Crystal	Symmetry	Functional	Remark	Magnetic moment [μB/atom]
orthorhombic CoWTe4	Pmn2_1, No. 31	r2SCAN	the magnetic order is undecided	0.09
tetragonal Cu3Ga4Se8	P-4, No. 81	r2SCAN+rVV10	-	0.00
orthorhombic Nb3GaAl8	Immm, No. 71	PBEsol	-	0.00
Y3UGe3	R3c	r2SCAN	the magnetic order is undecided	0.43